Simulation summary

Within DFT-PBEsol, RuNiAl4 [R-3m] is found to have an average DOS within approximately ±0.2 eV of the Fermi level of 0.550 states/eV per atom.
Within DFT-PBEsol, AuSn8Sb [C222] (+4.5% biaxial strain in the (100) plane) (remark: doubtful) is found to have an average DOS within approximately ±0.2 eV of the Fermi level of 0.559 states/eV per atom.